a-InGaZnO4 (low density, 5.53 g/cc), In atom (with a share of the trapped electrons; neighbours O at 2.17, 2.18, 2.18 and 2.24 Å; nearest metal Ga at 2.62 Å; 3.84 Å from the defect) at interstitial H (charge -1; as a hydroxyl; nearest metals Ga at 2.6 Å, Ga at 2.7 Å, Zn at 2.8 Å, In at 2.9 Å and In at 3.0 Å) | LAK on r2SCAN geometries (remark: such values missed their lab check, which had only other elements; a learned potential made the glass; metals trap two of the electrons, and in HSE06 such forms are almost never as stable as charge +1; includes a lasting rearrangement of the glass; the sign means little, as η is near 1) | quadrupole coupling C_Q of ¹¹⁵In -249 MHz | field-gradient asymmetry η 0.96